Computed values

LAK on r2SCAN geometries predicts that an O atom (bonded to 1 Ga and 2 Zn at 1.83 to 1.95 Å) (the higher in coupling of 2 such) in amorphous InGaZnO4 generated with a cooling rate of 3 K/ps (pristine structure from quench run 2) (remark: such values missed their lab check; a learned potential made the glass) has a quadrupole coupling C_Q of ¹⁷O of 4.69 MHz.